The reaction Hf* + 4 F* + 2 CH3OH(g) → Hf vacancy + HfF2(OCH3)2(g) + 2 HF(g) at a top Hf atom (originally bonded to 6 F) on (1̄11) surface of HfF₄ (in-plane supercell area: 1.78 nm2) was studied in HSE06-D3(BJ)//r²SCAN+rVV10 (remark: r2SCAN+rVV10 missed its lab check on which materials etch), where its overall reaction energy per atom removed equals 3.51 eV.

Within RPBE//r²SCAN+rVV10, the reaction Zn* + 2 F* + 2 PMe3(g) → Zn vacancy + ZnF2(PMe3)2(g) at a top Zn atom (originally bonded to 5 F) on (110) surface of ZnF₂ (in-plane supercell area: 1.65 nm2) (remark: not checked against measurements) is found to have an overall reaction energy per atom removed of 0.63 eV.

The reaction Sc* + 3 F* + 2 Ga(NMe2)3(g) → Sc vacancy + ScF(NMe2)2(g) + 2 GaF(NMe2)2(g) at a top Sc atom (originally bonded to 6 F) on ScF₃(100) surface at a six-coordinate site (in-plane supercell area: 1.62 nm2) was studied in r²SCAN+rVV10 (remark: this method missed its lab check on which materials etch; includes a rearrangement of the surface; the vacancy's form may be peculiar to r2SCAN+rVV10), where its overall reaction energy per atom removed equals 5.71 eV.

The reaction Sr* + 2 F* + HNMe2(g) → Sr vacancy + SrF(NMe2)(g) + HF(g) at a top Sr atom (originally bonded to 7 F) on SrF2(111) (1.29 nm² cell) was studied in r²SCAN+rVV10 (remark: this method missed its lab check on which materials etch), where its overall reaction energy per atom removed equals 8.48 eV.

The etch reaction GaF3(s) + THF(g) → GaF3(THF)(g) of bulk GaF3 (R-3c) was studied in HSE06-D3(BJ)//r²SCAN+rVV10 (remark: only r2SCAN+rVV10 has a lab check's verdict), where its overall reaction energy per atom removed equals 1.16 eV.

Within ωB97M-V//r²SCAN+rVV10, the reaction Al* + 3 F* + 3 CF3COOH(g) → Al vacancy + Al(CF3COO)3(g) + 3 HF(g) at a top Al atom (originally bonded to 5 F) on α-AlF3(01-12) at its fivefold site (1.92 nm² cell) (remark: r2SCAN+rVV10 missed its lab check on which materials etch) is found to have an overall reaction energy per atom removed of 5.42 eV.

Within ωB97M-V//r²SCAN+rVV10, the reaction Zr* + 4 F* + 4 Sn(acac)2(g) → Zr vacancy + Zr(acac)4(g) + 4 SnF(acac)(g) at a top Zr atom (originally bonded to 6 F) on amorphous form of ZrF₄ (in-plane supercell area: 1.39 nm2) (remark: r2SCAN+rVV10 missed its lab check on which materials etch; one site of one small amorphous model) is found to have an overall reaction energy per atom removed of 2.12 eV.

The etch reaction MnCl2(s) + 2 PEt3(g) → MnCl2(PEt3)2(g) of bulk MnCl2 (R-3m) was studied in RPBE//r²SCAN+rVV10 (remark: only r2SCAN+rVV10 has a lab check's verdict), where its overall reaction energy per atom removed equals -0.58 eV.

The reaction Hf* + 4 F* + 4 SiBr4(g) → Hf vacancy + HfBr4(g) + 4 SiFBr3(g) at a top Hf atom (originally bonded to 6 F; already out on the surface, 6.3 Å from its lattice site) on F-terminated m-HfO₂(1̄11) (18.3 F nm⁻²) (rebuilt surface structure, A_cell = 1.31 nm²) was studied in rev-vdW-DF2//r²SCAN+rVV10 (remark: r2SCAN+rVV10 missed its lab check on which materials etch; the surface has many rebuilt forms, and lower ones may exist; the surface is metastable, as it has a lower form), where its overall reaction energy per atom removed equals 0.97 eV.

Within r²SCAN+rVV10, the reaction Sn* + 4 F* + 2 H(Me2amd)(g) → Sn vacancy + SnF2(Me2amd)2(g) + 2 HF(g) (Me2amd = N,N'-dimethylacetamidinate) at a top Sn atom (originally bonded to 5 O and 1 F) on fluorinated rutile SnO2(110), with 9.3 F per nm² (1.29 nm² cell) (remark: this method missed its lab check on which materials etch; sensitive to the slab's thickness) is found to have an overall reaction energy per atom removed of 5.20 eV.

Within HSE06-D3(BJ)//r²SCAN+rVV10, the reaction Y* + 3 F* + 3 HBr(g) → Y vacancy + YBr3(g) + 3 HF(g) at a top Y atom (originally bonded to 8 F) on (010) surface of YF₃ (in-plane supercell area: 1.66 nm2) (remark: r2SCAN+rVV10 missed its lab check on which materials etch) is found to have an overall reaction energy per atom removed of 5.73 eV.

The etch reaction LaF3(s) + 2 NH3(g) → LaF(NH2)2(g) + 2 HF(g) of LaF₃(s) (P-3c1) was studied in r²SCAN+rVV10, where its overall reaction energy per atom removed equals 7.73 eV.